GaZnAu₄Sc₂(112̄0) slab (space group R3̄m, rhombohedral), 4.6 Å thick film
functional: HISS
WF: 4.16 eV

ordered Ta₀.₅Nb₂.₅Ir (space group P4̄m2, tetragonal), neutral Nb_Ir, 32-atom supercell
functional: optB88-vdW
DOS within ~0.4 eV of E_F: 0.758 states/eV per atom

MgMnVP2O8F2 (space group P-1), neutral O vacancy (site 4 of 4), 30-atom cell
functional: DFT (r2SCAN)
calculated widest DOS gap near the Fermi level E_F: 0.629 eV
calculated E_gap (HOMO-LUMO): 0.000 eV

SbBO3 (space group P-1), sheet, 1 layer
functional: HSE06+D3(BJ)
ionization potential (IP): 6.64 eV